Computed values

At the r2SCAN meta-GGA level, Y5Sn3Se (P63/mcm) shows a G-modulus of 49.6 GPa, an elastic modulus (E) of 120 GPa, a Poisson's ratio ν of 0.21, a density of 6.03 g/cm³, a bulk modulus of 69.0 GPa and a universal anisotropy factor AU of 0.17. At the r2SCAN meta-GGA level, SrB2C2 (No. 140) shows a G-modulus of 98.4 GPa, an elastic modulus (E) of 237 GPa, a Poisson's ratio ν of 0.21, a density of 3.73 g/cm³, a bulk modulus of 114 GPa and a universal anisotropy factor AU of 1.8. At the r2SCAN+rVV10 level, Pd(NO3)2 (P21/c) shows a G-modulus of 14.8 GPa, an elastic modulus (E) of 38.7 GPa, a Poisson's ratio ν of 0.31, a density of 3.63 g/cm³, a bulk modulus of 26.8 GPa and a universal anisotropy factor AU of 2.8. According to r2SCAN meta-GGA, YPt4Zn2Al (No. 166) has a G-modulus of 36.6 GPa, an elastic modulus (E) of 101 GPa, a Poisson's ratio ν of 0.38, a density of 12.9 g/cm³, a bulk modulus of 124 GPa and a universal anisotropy factor AU of 1.6. According to r2SCAN meta-GGA, Ca12Zn6In (No. 204) has a G-modulus of 15.9 GPa, an elastic modulus (E) of 39.9 GPa, a Poisson's ratio ν of 0.26, a density of 2.86 g/cm³, a bulk modulus of 27.4 GPa and a universal anisotropy factor AU of 0.01. Measurements on MnO2 (I4/m) find a density of 4230 kg/m³ (cryptomelane, α). Measurements on MnO2 (pyrolusite, P42/mnm) find a bulk modulus of 260 GPa (isothermal). According to r2SCAN+U, α-manganese dioxide has a G-modulus of 51.0 GPa, an elastic modulus (E) of 136 GPa, a Poisson's ratio ν of 0.34, a density of 4.27 g/cm³, a bulk modulus of 136 GPa and a universal anisotropy factor AU of 9.4. According to r2SCAN meta-GGA, TaNbVRu (P4mm) has a G-modulus of 97.5 GPa, an elastic modulus (E) of 256 GPa, a Poisson's ratio ν of 0.32, a density of 11.3 g/cm³, a bulk modulus of 231 GPa and a universal anisotropy factor AU of 0.09. According to r2SCAN meta-GGA, Sc2RuC2 (No. 127) has a G-modulus of 149 GPa, an elastic modulus (E) of 362 GPa, a Poisson's ratio ν of 0.22, a density of 6.26 g/cm³, a bulk modulus of 212 GPa and a universal anisotropy factor AU of 0.03.